Ag₂RuZn₅ (C2/m, No. 12), copper at the zinc position (next to 4 Ru and 8 Zn), 1/20 substitution by r²SCAN -> density of states within about 0.4 eV of the Fermi level 0.322 states/eV per atom
Bi2Sn3As6 (Cm), Pb substituting for Sn (site 3 of 3), 1 in 9 by r²SCAN (remark: doubtful: this method may have relaxed the cell to another structure than the given one) -> density of states within about 0.4 eV of the Fermi level 0.231 states/eV per atom
AgAl₂Mn (P4/mmm, No. 123), rhenium at the manganese position, 1/8 substitution by HSE -> density of states within about 0.4 eV of the Fermi level 0.251 states/eV per atom, spin polarisation near the Fermi level -6.29 %, net spin moment of the cell 24.77 μB, largest spin moment on one atom 3.810 μB
Ag₂LaPd₄ (I4/mmm, No. 139) by r²SCAN+D3(BJ)-ATM -> density of states within about 0.4 eV of the Fermi level 0.365 states/eV per atom
Ir21AlCd2 (Immm) by r²SCAN -> density of states within about 0.4 eV of the Fermi level 0.814 states/eV per atom, energy of mixing from Ir7Cd and Ir7Al in the Fm-3m structure -11.14 meV/atom
C₃HfTi₂ (I4/mmm, No. 139) by r²SCAN -> density of states within about 0.4 eV of the Fermi level 0.135 states/eV per atom
AgBa₂NRh (P4/mmm, No. 123) by mBEEF -> density of states within about 0.4 eV of the Fermi level 0.388 states/eV per atom
BCaRu (P4/nmm, No. 129), neutral vacancy on the ruthenium sublattice, supercell size: 24 atoms by HSE -> density of states within about 0.4 eV of the Fermi level 0.411 states/eV per atom
Co₃Cu₃Ni₂ (P2/m, No. 10) by GGA-PBEsol -> density of states within about 0.4 eV of the Fermi level 1.144 states/eV per atom, spin polarisation near the Fermi level -65.35 %, largest spin moment on one atom 1.702 μB, energy of mixing from Co3Ni5 and Co3Cu5 in the P2/m structure 33.40 meV/atom
Hf4Ti2Al3C3 (C2/c), neutral Al vacancy (site 2 of 2), 24-atom cell by r²SCAN -> density of states within about 0.4 eV of the Fermi level 0.441 states/eV per atom
AlBaCuZn (R3m, No. 160) by r²SCAN -> density of states within about 0.4 eV of the Fermi level 0.521 states/eV per atom
MoSe₂ (molybdenum diselenide) (Pa3̄, No. 205) by AM05 -> density of states within about 0.4 eV of the Fermi level 0.588 states/eV per atom, spin polarisation near the Fermi level -14.26 %, largest spin moment on one atom 1.865 μB